HISS gives interstitial O in HfO2 (Pca21) (net spin 0 μB at charge +2 and 1 μB at charge +1, in a metastable form at charge +2) (remark: one charge is never the lowest (negative U)) a configuration coordinate displacement ΔQ for the +2/+1 transition of 6.19 amu^½ Å and a ΔR<sub>max</sub> between charge states +2 and +1 of 0.68 Å.

DFT-HSE06 predicts that Al on Zr's site next to interstitial H in HfZrO4 (Pc) (net spin 1 μB at charge -1 and 0 μB at charge -2, in a metastable form at charge -2) (remark: one charge is never the lowest (negative U)) has a configuration coordinate displacement ΔQ for the -1/-2 transition of 2.50 amu^½ Å and a ΔR<sub>max</sub> between charge states -1 and -2 of 0.15 Å.

HISS predicts that the H interstitial next to C at the O position in monoclinic Ga<sub>2</sub>O<sub>3</sub> (O sublattice position coordinated by 3 Ga atoms, mean separation 1.91 Å, total spin magnetization 0 μB (charge state +3), 1 μB (charge state +2), metastable state of the +3 defect) (remark: it has rearranged away from the named sites; one charge is never the lowest (negative U)) has a configuration coordinate displacement ΔQ for the +3/+2 transition of 3.55 amu^½ Å and a ΔR<sub>max</sub> between charge states +3 and +2 of 0.33 Å.

DD-r2SCAN gives the F interstitial next to a Si antisite on the C site in 4H-SiC (at the k site of the C sublattice, magnetization 1 μB (charge state +2) and 0 μB (charge state +1), metastable geometry in charge state +2) (remark: one charge is never the lowest (negative U)) a configuration coordinate displacement ΔQ for the +2/+1 transition of 1.28 amu^½ Å and a ΔR<sub>max</sub> between charge states +2 and +1 of 0.18 Å.

HISS predicts that a Si antisite on the N site next to Mg at the Si position in beta-Si<sub>3</sub>N<sub>4</sub> (N sublattice position coordinated by 3 Si atoms, mean separation 1.74 Å, total spin magnetization 1 μB (charge state +2), 0 μB (charge state +1), metastable state of the +1 defect) (remark: it has rearranged away from the named sites) has a configuration coordinate displacement ΔQ for the +2/+1 transition of 2.29 amu^½ Å and a ΔR<sub>max</sub> between charge states +2 and +1 of 0.23 Å.